Calculated properties

## dimagnesium silicide (Mg<sub>2</sub>Si) (Fm-3m)
DFT (r2SCAN) results
melting temperature: 1411 K
measured: melting point 1085 °C (fluorite, congruent)

## thallium bismuth diselenide (TlBiSe<sub>2</sub>) (R-3m)
DFT (r2SCAN) results
melting temperature: 1007 K
measured: melting point 720 °C

## rock-salt NaCl, under 3 GPa
DFT (r2SCAN) results
melting temperature: 1500 K
measured: NaCl (halite, Fm-3m) at ambient pressure: melting point 800 °C, or 1073 K

## magnesia (MgO) (Fm-3m)
DFT (r2SCAN) results
melting temperature: 3151 K
measured: melting point 3073 K (face-centred cubic)